Task: estimate the HSE06 on r2SCAN geometries result for InAlP$_2$ (P-4m2) with 6.25% S substitution for P (1.4×10²¹ cm⁻³) (ordered alloy supercell, periodic charge-neutral doping, pristine r2SCAN lattice constants, SOC not included) (remark: not checked against measurements).
Answer: energy of the conduction valley at 0.21 of the way from Γ to Z relative to the band edge (undoped host) 0.135 eV, change on doping in the energy of the conduction valley at 0.21 of the way from Γ to Z relative to the band edge -0.028 eV, energy of the conduction valley at R relative to the band edge (undoped host) 0.323 eV and change on doping in the energy of the conduction valley at R relative to the band edge -0.042 eV